| formula | symmetry | theory | magnetic moment per atom [Bohr magnetons per atom] |
|---|---|---|---|
| RbAg<sub>2</sub>VS<sub>4</sub> | P-42m | DFT (PBE) | 0.0 |